Simulation summary

Crystal, System, Functional, Remark, Ea (from the adsorbed state) [eV], ΔE‡ relative to separated reactants [eV], E(TS) − E(adsorbed products) [eV]
α-cristobalite SiO2(101) with a single-silanol surface concentration of 4.9 × 10¹⁴ cm⁻², "reaction O-WCl5* + NH3 → O-WCl4(NH2)* + HCl (co-reactant's ligand exchange; following O-H* + WCl6 → O-WCl5* + HCl; the grafted W is bonded to one O of the surface), 1.63 nm² supercell", r2SCAN+rVV10, this method missed its lab check on barriers, 1.10, 0.40, 0.77